Computed values

mTASK predicts that ZrSb (space group Cmcm) has a DOS within ~0.4 eV of EF of 0.496 states/eV per atom.
LDA+U predicts that NaTmS2 (space group R-3m) has a DOS within ~0.4 eV of EF of 0.894 states/eV per atom, a spin polarisation near the Fermi level of -55.81 % and a largest local spin magnetic moment μ_spin of 1.567 μ_B.